## substitutional In impurity at a lattice site 2.2 Å beneath the (110) surface of Nb
BEEF-vdW on rescaled rev-vdW-DF2 geometries results
remark: the same calculation in rev-vdW-DF2 missed its lab check on pure metals
ΔE<sub>sub</sub> (In from InH<sub>3</sub>(g) − 3/2 H<sub>2</sub>(g), Nb to Nb(s)): -1.57 eV
segregation energy E<sub>seg</sub> with respect to the same type of site at a depth of 4.6 Å (negative if this site is favoured): 0.48 eV

## substitutional Ga at the Ru site 4.3 Å below the Al-terminated RuAl(100) surface
BEEF-vdW on rescaled rev-vdW-DF2 geometries results
remark: the same calculation in rev-vdW-DF2 missed its lab check on pure metals
ΔE<sub>sub</sub> (Ga from GaH<sub>3</sub>(g) − 3/2 H<sub>2</sub>(g), Ru to Ru(s)): -0.86 eV

## Ga in place of one Si atom 2.5 Å below the Si-terminated tetragonal MoSi2(112) surface
BEEF-vdW on rescaled rev-vdW-DF2 geometries results
remark: the same calculation in rev-vdW-DF2 missed its lab check on pure metals
ΔE<sub>sub</sub> (Ga from GaH<sub>3</sub>(g) − 3/2 H<sub>2</sub>(g), Si to Si(s)): -0.59 eV
segregation energy E<sub>seg</sub> with respect to the same type of site at a depth of 4.4 Å (negative if this site is favoured): 0.07 eV

## Nb in place of one Ni atom 0.3 Å below the Ni/Si-terminated NiSi(111) surface, axes b < a < c, Nb relaxes off the site
BEEF-vdW on rescaled rev-vdW-DF2 geometries results
remark: the same calculation in rev-vdW-DF2 missed its lab check on pure metals
E<sub>f</sub>(Nb_Ni) vs. solid Nb and FM bulk Ni: 0.75 eV
segregation energy E<sub>seg</sub> with respect to the same type of site at a depth of 4.0 Å (negative if this site is favoured): -0.78 eV

## S-doped stepped Ir(211) (one dopant atom on the Ir site 2.2 Å below the surface)
rev-vdW-DF2 results
remark: this method missed its lab check on pure metals; metastable, as the impurity lies over 1 eV lower away from the site
reaction energy for substituting S for Ir, consuming H<sub>2</sub>S(g) and releasing H<sub>2</sub>(g) and Ir(s): 1.83 eV
segregation energy E<sub>seg</sub> with respect to the same type of site at a depth of 4.6 Å (negative if this site is favoured): -0.58 eV

## one Br atom in Ru(10-10) (substitutional site, top surface layer), Br moves off-site on relaxation
rev-vdW-DF2 results
remark: this method missed its lab check on pure metals; metastable, as the impurity lies lower away from the site
Br-for-Ru substitutional energy with μ(Br) = E(HBr, gas) − ½E(H<sub>2</sub>, gas) and μ(Ru) = E(solid Ru) per atom: -0.88 eV
segregation energy E<sub>seg</sub> with respect to the same type of site at a depth of 4.6 Å (negative if this site is favoured): -5.13 eV

## Cu in place of one Mo atom 5.2 Å below the Mo(111) surface
RPBE on rescaled rev-vdW-DF2 geometries results
remark: the same calculation in rev-vdW-DF2 missed its lab check on pure metals; run without spin, though it may be magnetic
reaction energy ΔE for host + Cu(s) → Cu-substituted host + Mo(s): 1.35 eV

## Mo_Al defect 2.5 Å beneath the Al/Sc-terminated (111) surface of Al<sub>3</sub>Sc
BEEF-vdW on rescaled rev-vdW-DF2 geometries results
remark: the same calculation in rev-vdW-DF2 missed its lab check on pure metals
reaction energy ΔE for host + Mo(s) → Mo-substituted host + Al(s): 0.91 eV
segregation energy E<sub>seg</sub> with respect to the same type of site at a depth of 4.9 Å (negative if this site is favoured): -0.09 eV

## one W atom in Rh(111) (substitutional site, top surface layer)
rev-vdW-DF2 results
remark: this method missed its lab check on pure metals
reaction energy ΔE for host + W(s) → W-substituted host + Rh(s): -0.63 eV
segregation energy E<sub>seg</sub> with respect to the same type of site at a depth of 4.3 Å (negative if this site is favoured): 0.48 eV

## Nb in place of one Si atom 0.6 Å below the Si-terminated C54-TiSi2(111) surface, axes a < b < c
BEEF-vdW on rescaled rev-vdW-DF2 geometries results
remark: the same calculation in rev-vdW-DF2 missed its lab check on pure metals; the clean surface is partly reconstructed
reaction energy ΔE for host + Nb(s) → Nb-substituted host + Si(s): 1.88 eV
segregation energy E<sub>seg</sub> with respect to the same type of site at a depth of 4.4 Å (negative if this site is favoured): 0.41 eV

## Ag in place of one Mo atom 4.1 Å below the Si-terminated Mo3Si(110) surface
BEEF-vdW on rescaled rev-vdW-DF2 geometries results
remark: the same calculation in rev-vdW-DF2 missed its lab check on pure metals
reaction energy ΔE for host + Ag(s) → Ag-substituted host + Mo(s): 2.90 eV

## S in place of one Ni atom 2.1 Å below the Al/Ni-terminated NiAl(110) surface
RPBE on rescaled rev-vdW-DF2 geometries results
remark: the same calculation in rev-vdW-DF2 missed its lab check on pure metals
formation energy of substitutional S from gaseous H<sub>2</sub>S, yielding H<sub>2</sub> gas and ferromagnetic bulk Ni: 2.36 eV
segregation energy E<sub>seg</sub> with respect to the same type of site at a depth of 4.2 Å (negative if this site is favoured): -0.53 eV

## one boron atom incorporated on the silicon sublattice in the outermost plane of the silicon-terminated (011) face of PtSi, c > a > b cell setting
rev-vdW-DF2 results
remark: this method missed its lab check on pure metals
ΔE<sub>sub</sub> (B from BH<sub>3</sub>(g) − 3/2 H<sub>2</sub>(g), Si to Si(s)): 0.15 eV
segregation energy E<sub>seg</sub> with respect to the same type of site at a depth of 5.1 Å (negative if this site is favoured): -0.16 eV

## one Ga atom in Cu(100) (substitutional site, top surface layer)
rev-vdW-DF2 results
remark: this method missed its lab check on pure metals
ΔE<sub>sub</sub> (Ga from GaH<sub>3</sub>(g) − 3/2 H<sub>2</sub>(g), Cu to Cu(s)): -2.23 eV
segregation energy E<sub>seg</sub> with respect to the same type of site at a depth of 5.4 Å (negative if this site is favoured): -0.36 eV

## substitutional Cl impurity at a lattice site 2.2 Å beneath the (110) surface of Ta, Cl moves off-site on relaxation
BEEF-vdW on rescaled rev-vdW-DF2 geometries results
remark: the same calculation in rev-vdW-DF2 missed its lab check on pure metals
Cl-for-Ta substitutional energy with μ(Cl) = E(HCl, gas) − ½E(H<sub>2</sub>, gas) and μ(Ta) = E(solid Ta) per atom: 2.91 eV
segregation energy E<sub>seg</sub> with respect to the same type of site at a depth of 4.6 Å (negative if this site is favoured): 0.26 eV

## N in place of one Co atom 0.1 Å below the Co/Si-terminated CoSi(100) surface, N relaxes off the site
BEEF-vdW on rescaled rev-vdW-DF2 geometries results
remark: the same calculation in rev-vdW-DF2 missed its lab check on pure metals; the clean slab may be magnetic
N_Co defect formation energy with chemical potentials from gas-phase NH<sub>3</sub> minus 3/2 H<sub>2</sub> for N and the ferromagnetic elemental solid for Co: 1.20 eV

## substitutional Ag on one Al site 1.1 Å below the Al-terminated Al<sub>3</sub>Ti(110) surface
RPBE on rescaled rev-vdW-DF2 geometries results
remark: the same calculation in rev-vdW-DF2 missed its lab check on pure metals
reaction energy ΔE for host + Ag(s) → Ag-substituted host + Al(s): 0.98 eV
segregation energy E<sub>seg</sub> with respect to the same type of site at a depth of 4.0 Å (negative if this site is favoured): -0.44 eV

## one iodine atom incorporated on the aluminum sublattice in the outermost plane of the aluminum-terminated (110) face of Al<sub>3</sub>Ta, I moves off-site on relaxation
rev-vdW-DF2 results
remark: this method missed its lab check on pure metals
I-for-Al substitutional energy with μ(I) = E(HI, gas) − ½E(H<sub>2</sub>, gas) and μ(Al) = E(solid Al) per atom: -0.50 eV
segregation energy E<sub>seg</sub> with respect to the same type of site at a depth of 5.3 Å (negative if this site is favoured): -4.32 eV

## Ge substituted for one Ta atom 3.3 Å beneath the N-terminated (10-11) surface of ε-TaN
RPBE on rescaled rev-vdW-DF2 geometries results
remark: the same calculation in rev-vdW-DF2 missed its lab check on pure metals
reaction energy ΔE for host + Ge(s) → Ge-substituted host + Ta(s): 3.87 eV

## substitutional F at the Rh site 2.3 Å below the Al/Rh-terminated RhAl(110) surface, F moves off-site on relaxation
BEEF-vdW on rescaled rev-vdW-DF2 geometries results
remark: the same calculation in rev-vdW-DF2 missed its lab check on pure metals; metastable, as the impurity lies over 1 eV lower away from the site
F-for-Rh substitutional energy with μ(F) = E(HF, gas) − ½E(H<sub>2</sub>, gas) and μ(Rh) = E(solid Rh) per atom: 2.66 eV
segregation energy E<sub>seg</sub> with respect to the same type of site at a depth of 4.3 Å (negative if this site is favoured): -0.57 eV

## single Sn_Al defect in the first atomic layer of CoAl(110) (Al/Co termination)
r2SCAN+rVV10 on rescaled rev-vdW-DF2 geometries results
remark: the same calculation in rev-vdW-DF2 missed its lab check on pure metals; the slab may have a lower magnetic state; run without spin, though it may be magnetic
substitution energy referenced to solid α-Sn and solid Al: -0.07 eV
segregation energy E<sub>seg</sub> with respect to the same type of site at a depth of 4.1 Å (negative if this site is favoured): -2.19 eV

## substitutional P at the Ir site 0.8 Å below the Si-terminated IrSi(011) surface, lattice parameters b < a < c, P moves off the lattice site on relaxation
rev-vdW-DF2 results
remark: this method missed its lab check on pure metals; metastable, as the impurity lies lower away from the site
ΔE<sub>sub</sub> (P from PH<sub>3</sub>(g) − 3/2 H<sub>2</sub>(g), Ir to Ir(s)): 0.67 eV

## Al at an Ti site in a-TiN, arithmetic mean over sites
RPBE on r2SCAN geometries results
remark: not checked against measurements; a learned potential made the glass
substitution energy relative to bulk Al and bulk Ti: 1.35 eV

## magnesium substituted for one silicon atom 4.2 Å beneath the silicon-terminated (011) surface of RhSi with the MnP-type structure, c > a > b cell setting
rev-vdW-DF2 results
remark: this method missed its lab check on pure metals
reaction energy ΔE for host + Mg(s) → Mg-substituted host + Si(s): 1.49 eV